Calculated properties

At the optB86b-vdW on r2SCAN geometries level, Ga on the Ta site in Ta₂C (ditantalum carbide) (P3̄m1) (rich limits set by the pure elements or spontaneous vacancies, ignoring other compounds) (remark: not checked against measurements) shows a solution energy (Ta-rich, Ga from bulk Ga) of 2.70 eV and a solution energy (C-rich, Ga from bulk Ga) of 1.70 eV.
According to r2SCAN meta-GGA, the vanadium interstitial in WN (tungsten mononitride) (Pm3̄m) (remark: not checked against measurements) has a solution energy (against bulk V) of -1.70 eV.
At the PBEsol on r2SCAN geometries level, Os on the Ta site in Ta₂N (tantalum heminitride) (P3̄1m) (remark: not checked against measurements) shows a solution energy (against bulk Os and bulk Ta) of 2.83 eV.
At the r2SCAN meta-GGA level, the V_Al–Cl complex in AlTa₂C (P6₃/mmc) (Cl next to 3 Ta, including the vacancy's formation, Cl taken from HCl with release of H2, removed Al referred to the pure element) (remark: not checked against measurements) shows a solution energy (without zero-point energy) of 3.66 eV and a solution energy (with zero-point energy) of 3.67 eV.
According to PBEsol on r2SCAN geometries, Ga on Pt's site in PtAl2 (Fm-3m) (remark: not checked against measurements) has a solution energy (against bulk Ga and bulk Pt) of 2.12 eV.
According to PBEsol on rescaled r2SCAN geometries, Ar at a vacancy trap site in Ir (iridium) (Fm3̄m) (Ar next to 12 Ir, including the vacancy's formation, Ar taken from Ar gas) (remark: not checked against measurements) has a solution energy (without zero-point energy) of 8.23 eV and a solution energy (with zero-point energy from r2SCAN) of 8.26 eV.
At the RPBE on r2SCAN geometries level, Ir on the Hf site in HfB₂ (hafnium diboride) (P6/mmm) (rich limits set by the pure elements or spontaneous vacancies, ignoring other compounds) (remark: not checked against measurements; may not be converged with the cell's size) shows a solution energy (Hf-rich, Ir from bulk Ir) of 5.19 eV and a solution energy (B-rich, Ir from bulk Ir) of 2.25 eV.
According to r2SCAN+rVV10 on rescaled r2SCAN geometries, the Cl interstitial in W₂C (tungsten hemicarbide) (P3̄1m) (most stable site, Cl next to 8 C and 6 W, Cl taken from Cl2 gas) (remark: not checked against measurements) has a solution energy (without zero-point energy) of 5.08 eV and a solution energy (with zero-point energy from r2SCAN) of 5.12 eV.
At the r2SCAN+rVV10 on rescaled r2SCAN geometries level, the He interstitial in CoSi (cobalt monosilicide) (P2₁3) (most stable site, He taken from He gas) (remark: not checked against measurements) shows a solution energy (without zero-point energy) of 6.07 eV and a solution energy (with zero-point energy from r2SCAN) of 6.18 eV.
According to r2SCAN meta-GGA, Pd on W's site in WC (P-6m2) (rich limits set by the pure elements or spontaneous vacancies, ignoring other compounds) (remark: not checked against measurements) has a solution energy (W-rich, Pd from bulk Pd) of 3.73 eV and a solution energy (C-rich, Pd from bulk Pd) of 3.27 eV.
At the RPBE on r2SCAN geometries level, Pt on the vanadium site in V₂AlC (vanadium aluminium carbide) (P6₃/mmc) (remark: not checked against measurements) shows a solution energy (against bulk Pt and bulk V) of 1.72 eV.
At the RPBE on r2SCAN geometries level, Li on the Al site in AlTi₂N (P6₃/mmc) (remark: not checked against measurements) shows a solution energy (against bulk Li and bulk Al) of 1.45 eV.
At the r2SCAN+rVV10 level, one Ar atom in a-Hf₂Si₂O₅N₂ (at one cell's lowest site, centred 2.68 Å from the nearest atom of the undisturbed glass, closest contact Ar to O 2.84 Å) (remark: not checked against measurements; a learned potential made the glass) shows a solution energy (from the free gas, negative if bound) of 0.06 eV and a zero-point correction to the solution energy of 0.02 eV.
According to PBEsol on r2SCAN geometries, K on the Al site in AlOs (Pm3̄m) (rich limits set by the pure elements or spontaneous vacancies, ignoring other compounds) (remark: not checked against measurements) has a solution energy (Os-rich, K from bulk K) of 7.55 eV and a solution energy (Al-rich, K from bulk K) of 8.25 eV.
According to DD-PBE0 on r2SCAN geometries, interstitially incorporated La in amorphous CaMgSi₂O₆ (charge +2, Fermi level at mid-gap, mean over cells' lowest sites) (remark: not checked against measurements; a learned potential made the glass; charge or spin leaves the guest in some cells; an electronic state is unsure) has a solution energy (against a free La atom) of -7.37 eV.
According to PBEsol on rescaled r2SCAN geometries, P trapped at a vacancy of Zr in ZrSi2 (Cmcm) (P next to 2 Si and 5 Zr, one Si atom moved from its own site to a site of Zr, including the vacancy's formation, P taken from P2 gas, removed Zr referred to the pure element) (remark: not checked against measurements) has a solution energy (without zero-point energy) of 2.85 eV and a solution energy (with zero-point energy from r2SCAN) of 2.88 eV.